Calculated properties

Calculations on S_C–C_Si in 4H-silicon carbide in P6₃mc, hexagonal (4H polytype, charge +1, spin 1/2, on the hexagonal site of C and the quasi-cubic site of Si, about Cs symmetry, nucleus: Si with 4 C at 1.87 to 1.90 Å, 2.63 Å from the atom with the most spin) with HSE (remark: the isotropic part lacks core polarization) yield a ²⁹Si HFC Axx (principal value of smallest magnitude) of -32.9 MHz, an intermediate-magnitude principal value of the ²⁹Si hyperfine tensor of -33.9 MHz and a ²⁹Si principal hyperfine coupling constant of largest magnitude of -39.9 MHz.